transition-state theory on rev-vdW-DF2//r2SCAN+rVV10 predicts that the etch step (*Ge)2(*GeH)Si(OH) + H2O(g) → (*Ge)2Si(OH)2 + *GeH2 (H2O breaking the Si-Ge dimer bond) on (2×1)-reconstructed Si0.5Ge0.5(100) surface with each dimer atom terminated by one hydrogen atom (1.22 nm² slab cell, reaction at the Si with starting bonds of 1.66 Å to O and 2.39, 2.39 and 2.46 Å to Ge, of which the 2.46 Å one is cleaved) (remark: r2SCAN+rVV10 missed its lab check on barriers; one random arrangement of the alloy) has a log10 of the rate constant of crossing the barrier in s⁻¹ (from the adsorbed state, 25 °C) of -7.7, a log10 of the rate constant of crossing the barrier in s⁻¹ (from the adsorbed state, 250 °C) of 0.6 and a log10 of the rate constant of crossing the barrier in s⁻¹ (from the adsorbed state, 600 °C) of 5.1.

transition-state theory on r2SCAN+rVV10 predicts that the reaction N2H4 → NHNH2* + H* (dissociative adsorption) on uncovered monoclinic WO3(001) (A = 1.08 nm² per surface cell) (remark: this method missed its lab check on barriers; charge probably enters the slab's conduction band, so it's sensitive to the k-mesh and method) has a log10 of the rate constant of crossing the barrier in s⁻¹ (from the adsorbed state, 100 °C) of 0.5, a log10 of the rate constant of crossing the barrier in s⁻¹ (from the adsorbed state, 200 °C) of 3.1, a log10 of the rate constant of crossing the barrier in s⁻¹ (from the adsorbed state, 300 °C) of 4.8 and a log10 of the rate constant of crossing the barrier in s⁻¹ (from the adsorbed state, 400 °C) of 6.0.

transition-state theory on RPBE//r2SCAN+rVV10 predicts that the reaction NH3(g) → NH2* + H* (dissociative adsorption; NH2 goes to the In atom and H to the N atom) at two bonded surface atoms (bare In and bare N) on bare GaN(10-10) surface (A = 1.32 nm² per surface cell) (remark: r2SCAN+rVV10 missed its lab check on barriers) has a log10 of the rate constant of crossing the barrier in s⁻¹ (from the adsorbed state, 700 °C) of 9.6, a log10 of the rate constant of crossing the barrier in s⁻¹ (from the adsorbed state, 900 °C) of 10.2 and a log10 of the rate constant of crossing the barrier in s⁻¹ (from the adsorbed state, 1100 °C) of 10.7.

transition-state theory on rev-vdW-DF2//r2SCAN+rVV10 predicts that the reaction CH2CH(CH3)2* → H* + CH2C(CH3)2(g) (β-hydride elimination; the group's β H atom goes to the Ge atom that bore the alkyl) at the two atoms of one dimer (Ge-CH2CH(CH3)2 and Ge-H) on otherwise H-covered Ge(001) with a (2×1) reconstruction (A = 2.56 nm² per surface cell) (remark: not checked against measurements) has a log10 of the rate constant of crossing the barrier in s⁻¹ (300 °C) of -8.4, a log10 of the rate constant of crossing the barrier in s⁻¹ (400 °C) of -5.1 and a log10 of the rate constant of crossing the barrier in s⁻¹ (500 °C) of -2.6.

transition-state theory on r2SCAN+rVV10 gives the etch step *RuCl3 + *Cl → RuCl4(g) (the Ru is an adatom, and takes Cl from the terrace) on RuAl(110) with 6.0 Cl per nm² on its terrace (1.00 nm² cell) (remark: not checked against measurements; r2SCAN+rVV10's magnetism here may be an artefact; the products lie above the transition state; the saddle may be that of another motion) a log10 of the rate constant of crossing the barrier in s⁻¹ (25 °C) of 10.6, a log10 of the rate constant of crossing the barrier in s⁻¹ (250 °C) of 11.3 and a log10 of the rate constant of crossing the barrier in s⁻¹ (600 °C) of 11.7.

transition-state theory on HSE06-D3(BJ)//r2SCAN+rVV10 predicts that the reaction O-H* + TiBr4 → O-TiBr3* + HBr (first ligand exchange) on hydroxylated anatase TiO2(001), with 4.7 terminal OH per nm² (1.28 nm² cell) (remark: r2SCAN+rVV10 missed its lab check on barriers; a lower path may exist; other bonds change too) has a log10 of the rate constant of crossing the barrier in s⁻¹ (from the adsorbed state, 100 °C) of -0.9, a log10 of the rate constant of crossing the barrier in s⁻¹ (from the adsorbed state, 200 °C) of 2.0, a log10 of the rate constant of crossing the barrier in s⁻¹ (from the adsorbed state, 300 °C) of 4.0 and a log10 of the rate constant of crossing the barrier in s⁻¹ (from the adsorbed state, 400 °C) of 5.3.

transition-state theory on HSE06-D3(BJ)//r2SCAN+rVV10 gives the etch step *Ga + *NH2 + HCl(g) + H2O(g) → *Ga-Cl + H2O(g) + NH3(g) (HCl turning NH2 into NH3, with H2O as the proton's relay) on GaN(0001) with every outermost Ga singly capped (NH2:NH3 = 3:1) (surface area of 1.05 nm² per cell) (remark: not checked against measurements; the polar slab has an unscreened field; the saddle may be that of another motion) a log10 of the rate constant of crossing the barrier in s⁻¹ (from an intermediate, 25 °C) of -5.2, a log10 of the rate constant of crossing the barrier in s⁻¹ (from an intermediate, 250 °C) of 3.5 and a log10 of the rate constant of crossing the barrier in s⁻¹ (from an intermediate, 600 °C) of 8.3.

transition-state theory on HSE06-D3(BJ)//r2SCAN+rVV10 with a ωB97M-V cluster correction gives the etch step (*O)SiF3 + HF(g) + NH3(g) → *OH + NH3(g) + SiF4(g) (HF breaking the last Si-O back bond, with NH3 as the proton's relay; once the site has reacted with 1 HF) on α-quartz SiO2(0001) with 9.7 F per nm² (1.44 nm² cell) (remark: r2SCAN+rVV10 missed its lab check on barriers; a barrierless path may exist; the products lie above the transition state) a log10 of the rate constant of crossing the barrier in s⁻¹ (from an intermediate, 25 °C) of 1.1, a log10 of the rate constant of crossing the barrier in s⁻¹ (from an intermediate, 250 °C) of 6.0 and a log10 of the rate constant of crossing the barrier in s⁻¹ (from an intermediate, 600 °C) of 8.6.